DFT results

When Ti replacing In, plus added H, near the interface of an amorphous HfO2 layer on amorphous In2O3 (within non-crystalline In2O3, 3.0 Å from interface no. 1) is calculated with hybrid DFT (HSE06) (remark: one site in one model; shallow levels aren't counted), the stable charge with the Fermi level at the VBM of amorphous In2O3 is 4 e and the stable charge with the Fermi level at the CBM of amorphous In2O3 is 2 e.